First-principles data

TaNbMo2C2 (space group P3m1, No. 156) by DFT (LDA) => density of states within about 0.4 eV of the Fermi level 0.407 states/eV per atom
SnSiGe2 (space group P-4m2) by DFT-PBEsol => density of states within about 0.4 eV of the Fermi level 0.066 states/eV per atom
W3Ag (space group Cmmm, No. 65), (010) facet, film 4.4 angstroms in thickness by r²SCAN+rVV10 => density of states within about 0.2 eV of the Fermi level 0.997 states/eV per atom
ordered TiSi0.5Ge0.5 (space group Pmn21, No. 31), (100) facet, film 9.2 angstroms in thickness by MACE-MPA-0 (machine-learned potential) => surface energy 1.73 J/m²
1T-SnSe2, sheet, 5-layer slab by r²SCAN+D3(BJ) => ionization energy 6.14 eV
Mg2CaCl6, sheet by PBE+D3(BJ) => ionization energy 8.21 eV
PtPdTe2Se2 (space group Pm), sheet, 1 layer by PBE+D3(BJ) (remark: doubtful) => ionization energy 5.44 eV
cubic CdS (space group F-43m, No. 216), (110) facet, film 12.4 angstroms in thickness by SCAN => ionization energy 6.28 eV; vs measured: CdS (phase not stated): ionisation energy 6.7 eV (single crystal, (110) face, 1x1 surface)
CaLaAlO4 (space group I4mm, No. 107), (100) facet, film 3.7 angstroms in thickness by DFT-r2SCAN => surface energy 1.23 J/m²
CsCl-type MgRh (space group Pm-3m, No. 221), neutral rhodium monovacancy (VRh), periodic cell with 32 atoms by DFT (LDA) => density of states within about 0.4 eV of the Fermi level 0.706 states/eV per atom
Zn2SnGeN4 (space group Pc, No. 7) by PBE+D3(BJ) => formation energy -0.13 eV per atom
InS (space group R3m, No. 160), neutral sulfur monovacancy (VS) (site 1 of 2), periodic cell with 28 atoms by HSE06@PBE => theoretical widest gap near the Fermi level 1.499 eV, theoretical gap between filled and empty levels 1.499 eV; vs measured: undoped InS (β, orthorhombic, Pnnm): band gap 2.07 eV (indirect)
PdNiSi2 (space group Pmn21), (010) surface, 16.1 Å film by DFT-r2SCAN => density of states within about 0.2 eV of the Fermi level 0.367 states/eV per atom
MgZn2O3 (space group P3m1), Sb substituting for Mg (site 2 of 2), 1 in 6 by PET-OMat-S (machine-learned potential) => substitution energy 5.49 eV
Sn4S5Se3, sheet by rSCAN (remark: doubtful) => electron affinity 5.18 eV
BiSbSe2Te (space group R3m, No. 160) by r²SCAN+rVV10 (remark: doubtful: it includes the strain energy of another functional's geometry) => formation energy -0.27 eV per atom